## aqueous Al-O scission with HCl as the etching species (Al(OH)2(H2O)-OAl(OH)2(H2O) cluster for Al2O3), 3 more waters included explicitly, 1 mol dm⁻³ etchant with its components already associated, metal first takes up the new ligand
ωB97M-V/SMD//B3LYP-D4 results
remark: this method missed its lab check; the change with temperature is unreliable; the vibrations don't confirm a saddle; the metal has fewer neighbors than in many solids, so may react far more easily than its film; the metal may hold too few waters; ωB97M-V's barriers on metals are below measured ones; forms with a further bridge, which can be much lower, were left out
Gibbs energy barrier at 80 °C (largest rise from the reactants or any minimum reached first): 52.3 kJ/mol
log10 of the Eyring rate per bond in s⁻¹ (80 °C, 1 mol/L of preassociated etchant): 5.1

## Si-N bond breaking in silicon nitride (modeled by the cluster Si(OH)2F-NHSiH3) by an aqueous etchant of HF plus HCl, associative mechanism, 3 additional explicit waters, preformed etchant complex at 1 mol/L
ωB97M-V/SMD//B3LYP-D4 results
remark: this method missed its lab check; the change with temperature is unreliable; ωB97M-V's Si-N barriers are far below those from measured etch rates
Gibbs energy barrier at 80 °C (largest rise from the reactants or any minimum reached first): 40.4 kJ/mol
log10 of the Eyring rate per bond in s⁻¹ (80 °C, 1 mol/L of preassociated etchant): 6.9